r²SCAN predicts that K2Mg4SiAs2 in I4/mmm, #139 has a volume of 24.8 Å³ per atom.
r²SCAN gives Sc6SbO12 in R-3, #148 a volume of 11.4 Å³ per atom.
r²SCAN gives V3Co2SiO in Fd-3m, #227 a volume of 10.8 Å³ per atom.
r²SCAN gives LaAlN2 in I-42d, #122 a volume of 14.1 Å³ per atom.
r2SCAN+rVV10 predicts that CaIn2Te3 in P-3m1, #164 has a volume of 30.6 Å³ per atom.
r²SCAN predicts that Si12C13P in I-4, #82 has a volume of 10.2 Å³ per atom.
r²SCAN predicts that Sc5As4S in Immm, #71 has a volume of 20.0 Å³ per atom.
r²SCAN predicts that Pd4Be7Si in P-3m1, #164 has a volume of 10.4 Å³ per atom.